crystal & space group & functional & energy of formation [eV/atom] \\
\hline
Ru2SO6 & P-1 & r²SCAN+rVV10 & -1.16 \\